First-principles data

According to transition-state theory on r²SCAN+rVV10, a single bismuth adatom supported on monolayer ZrS$_2$ in the 1T phase (remark: this method missed its lab check on barriers; may depend on the cell and k-mesh; the prefactor is assumed, and may be tenfold off; only a scale, as the barrier is under 3 kT) has a single-path hopping rate in the most favorable direction at 400 °C of 9e+11 s⁻¹.
According to transition-state theory on r²SCAN+rVV10 with rev-vdW-DF2's prefactor, a single B adatom on bare RuAl(110) (remark: this method missed its lab check on barriers; the program warned about an electronic state; the slab's magnetism may be an artefact) has a single-path hopping rate in the most favorable direction at 25 °C of 2.4e-17 s⁻¹, a single-path hopping rate in the most favorable direction at 100 °C of 2.2e-11 s⁻¹, a single-path hopping rate in the most favorable direction at 250 °C of 0.00014 s⁻¹ and a single-path hopping rate in the most favorable direction at 400 °C of 0.83 s⁻¹.
According to transition-state theory on r²SCAN+rVV10, a single O adatom on Au(100) (remark: this method missed its lab check on barriers; only a scale, as the barrier is under 3 kT) has a single-path hopping rate in the most favorable direction at 25 °C of 3.1e+11 s⁻¹, a single-path hopping rate in the most favorable direction at 100 °C of 5.3e+11 s⁻¹, a single-path hopping rate in the most favorable direction at 250 °C of 9.6e+11 s⁻¹ and a single-path hopping rate in the most favorable direction at 400 °C of 1.3e+12 s⁻¹.
According to transition-state theory on r²SCAN+rVV10 with PBEsol's prefactor, a single F adatom on the Rh(111) surface (remark: this method missed its lab check on barriers; the slab's magnetism may be an artefact) has a single-path hopping rate in the most favorable direction at 25 °C of 1.7e+10 s⁻¹, a single-path hopping rate in the most favorable direction at 100 °C of 5.8e+10 s⁻¹ and a single-path hopping rate in the most favorable direction at 250 °C of 2.3e+11 s⁻¹.
According to transition-state theory on PBEsol, one W atom adsorbed on the Pt(111) slab with an applied equibiaxial tensile strain of 3% (remark: not checked against measurements; the adatom is metastable, as it's lower once it enters or rearranges the surface) has a single-path hopping rate in the most favorable direction at 25 °C of 100 s⁻¹, a single-path hopping rate in the most favorable direction at 100 °C of 14000 s⁻¹, a single-path hopping rate in the most favorable direction at 250 °C of 3.7e+06 s⁻¹ and a single-path hopping rate in the most favorable direction at 400 °C of 8.3e+07 s⁻¹.
At the transition-state theory on r²SCAN+rVV10 level, a single Ni adatom on the Mg(0001) surface (remark: this method missed its lab check on barriers; the adatom is metastable, as it's lower once it enters or rearranges the surface) shows a single-path hopping rate in the most favorable direction at 25 °C of 1.2e+11 s⁻¹.
According to transition-state theory on RPBE with PBEsol's prefactor, a single Ta adatom on the Ru(10$\bar{1}$0) surface (remark: the same calculation in r2SCAN+rVV10 missed its lab check on barriers; the slab's magnetism may be an artefact) has a single-path hopping rate in the most favorable direction at 25 °C of 4.4e+07 s⁻¹, a single-path hopping rate in the most favorable direction at 100 °C of 4.3e+08 s⁻¹, a single-path hopping rate in the most favorable direction at 250 °C of 6e+09 s⁻¹ and a single-path hopping rate in the most favorable direction at 400 °C of 2.5e+10 s⁻¹.
At the transition-state theory on RPBE with PBEsol's prefactor level, a single Ga adatom on the Ti(0001) surface (remark: the same calculation in r2SCAN+rVV10 missed its lab check on barriers; only a scale, as the barrier is under 3 kT) shows a single-path hopping rate in the most favorable direction at 250 °C of 2.3e+11 s⁻¹ and a single-path hopping rate in the most favorable direction at 400 °C of 4.1e+11 s⁻¹.